A surface Ir atom (bonded to 9 Ir, and to O of the adsorbate; 0.1 Å above the adsorbate-free surface's top heavy atom; one of 3 alike) beside adsorbed atomic O on bare Ir(111) (coverage 0.98 per nm²) was studied in r²SCAN on r²SCAN+rVV10 geometries, where its Bader effective charge of iridium in the ground state equals 0.18 e and its Q$_{Bader}$ of Ir (final state, incl. core-hole charge) equals 0.02 e.